{"formula": "orthorhombic CoPt2", "sg": "Cmcm", "xc": "DFT-r2SCAN", "density of states within about 0.2 eV of the Fermi level [states/eV per atom]": 0.805, "spin polarisation near the Fermi level [%]": -47.46, "largest spin moment on one atom [μB]": 2.135}
{"formula": "monoclinic In3AlSb4 (100)", "sg": "C2/m", "case": "d_slab = 14.0 Å", "xc": "DFT (LDA)", "remark": "doubtful", "density of states within about 0.2 eV of the Fermi level [states/eV per atom]": 0.417}
{"formula": "hcp Sn", "sg": "P63/mmc", "xc": "MS0", "density of states within about 0.2 eV of the Fermi level [states/eV per atom]": 0.489, "mean Fermi velocity [10⁵ m/s]": 13.14}
{"formula": "tetragonal Mg4Zr5 (100)", "sg": "I4/mmm", "case": "d_slab = 4.7 Å", "xc": "DFT-PBEsol", "density of states within about 0.2 eV of the Fermi level [states/eV per atom]": 1.373}